{"formula": "Ba2 Hf1 Mg1 Se5", "sg": "Cmc2_1", "xc": "r²SCAN+rVV10", "mean Bader basin volume (Ba) [Å³]": 26.8, "mean Bader basin volume (Mg) [Å³]": 6.6, "mean Bader basin volume (Hf) [Å³]": 13.9, "mean Bader basin volume (Se) [Å³]": 36.1}
{"formula": "Br5 Ce2 Cl1", "sg": "Pm", "xc": "r²SCAN+U", "mean Bader basin volume (Ce) [Å³]": 20.0, "mean Bader basin volume (Br) [Å³]": 33.2, "mean Bader basin volume (Cl) [Å³]": 28.0}
{"formula": "Ba1 Ca1 N4 Ti2", "sg": "P4mm", "xc": "r2SCAN", "mean Bader basin volume (Ba) [Å³]": 22.9, "mean Bader basin volume (Ca) [Å³]": 14.1, "mean Bader basin volume (Ti) [Å³]": 7.9, "mean Bader basin volume (N) [Å³]": 16.3}
{"formula": "SrCu2Se2", "sg": "I4/mmm", "xc": "r2SCAN", "mean Bader basin volume (Sr) [Å³]": 19.2, "mean Bader basin volume (Cu) [Å³]": 13.4, "mean Bader basin volume (Se) [Å³]": 27.2}
{"formula": "Ga1 Mn1 Nb1 O6", "sg": "P4_2nm", "xc": "r²SCAN+U", "mean Bader basin volume (Mn) [Å³]": 6.7, "mean Bader basin volume (Ga) [Å³]": 6.9, "mean Bader basin volume (Nb) [Å³]": 8.8, "mean Bader basin volume (O) [Å³]": 11.7}
{"formula": "Ba1 In6", "sg": "P4/nbm", "xc": "r2SCAN", "mean Bader basin volume (Ba) [Å³]": 29.4, "mean Bader basin volume (In) [Å³]": 30.0}
{"formula": "Mg1 Sn9 Y2", "sg": "P4/mmm", "xc": "r2SCAN", "mean Bader basin volume (Y) [Å³]": 17.2, "mean Bader basin volume (Mg) [Å³]": 8.6, "mean Bader basin volume (Sn) [Å³]": 29.6}
{"formula": "As1 Ca1 Pt1", "sg": "I4_1md", "xc": "r2SCAN", "mean Bader basin volume (Ca) [Å³]": 13.6, "mean Bader basin volume (Pt) [Å³]": 27.2, "mean Bader basin volume (As) [Å³]": 23.5}
{"formula": "B2 Ce1 Ni1 O6", "sg": "R-3", "xc": "r²SCAN+U", "mean Bader basin volume (Ce) [Å³]": 15.5, "mean Bader basin volume (Ni) [Å³]": 8.8, "mean Bader basin volume (B) [Å³]": 1.6, "mean Bader basin volume (O) [Å³]": 13.1}
{"formula": "CaPdAl3", "sg": "I4mm", "xc": "r2SCAN", "mean Bader basin volume (Ca) [Å³]": 14.2, "mean Bader basin volume (Pd) [Å³]": 33.9, "mean Bader basin volume (Al) [Å³]": 16.7}
{"formula": "Au4 Hf1 Mg1", "sg": "C2/m", "xc": "r2SCAN", "mean Bader basin volume (Mg) [Å³]": 5.6, "mean Bader basin volume (Hf) [Å³]": 12.7, "mean Bader basin volume (Au) [Å³]": 22.4}
{"formula": "Al3 Mo1 V12", "sg": "Pmmm", "xc": "r2SCAN", "mean Bader basin volume (V) [Å³]": 12.9, "mean Bader basin volume (Mo) [Å³]": 20.3, "mean Bader basin volume (Al) [Å³]": 14.7}
{"formula": "Ag1 F8 Li2 Tc1", "sg": "Cmmm", "xc": "r2SCAN", "mean Bader basin volume (Li) [Å³]": 3.2, "mean Bader basin volume (Ag) [Å³]": 15.7, "mean Bader basin volume (Tc) [Å³]": 10.2, "mean Bader basin volume (F) [Å³]": 14.1}
{"formula": "Ta4NbIr5", "sg": "P4/mmm", "xc": "r2SCAN", "mean Bader basin volume (Ta) [Å³]": 12.7, "mean Bader basin volume (Nb) [Å³]": 12.9, "mean Bader basin volume (Ir) [Å³]": 18.9}
{"formula": "Cr12 Ga2 Mg3 Se24", "sg": "I-4m2", "xc": "r2SCAN", "mean Bader basin volume (Mg) [Å³]": 6.8, "mean Bader basin volume (Ga) [Å³]": 15.5, "mean Bader basin volume (Cr) [Å³]": 10.8, "mean Bader basin volume (Se) [Å³]": 29.9}
{"formula": "P1 S1 Sm1", "sg": "Pnma", "xc": "r2SCAN", "mean Bader basin volume (Sm) [Å³]": 17.1, "mean Bader basin volume (P) [Å³]": 21.6, "mean Bader basin volume (S) [Å³]": 24.9}